Computed values

| crystal | symmetry | system | functional | remark | surface energy σ [J/m²] |
|---|---|---|---|---|---|
| (11-20) GaAlPSb surface | R3m, No. 160 | film 8.2 angstroms in thickness | DFT-PBE | doubtful: it includes the strain energy of another functional's geometry | 0.5 |
| (001) rock-salt silver chloride surface | Fm-3m, No. 225 | film 11.2 angstroms in thickness | DFT (LDA) | doubtful: it includes the strain energy of another functional's geometry | 0.4 |